{"compound": "Hg2ZnCd3Se6", "space_group": "P1", "method": "PET-OMat-S (machine-learned potential)", "formation energy from the elements [eV per atom]": -0.49}
{"compound": "AsSeCl", "space_group": "P3m1", "method": "SG4", "remark": "doubtful: it includes the strain energy of another functional's geometry", "formation energy from the elements [eV per atom]": -0.37}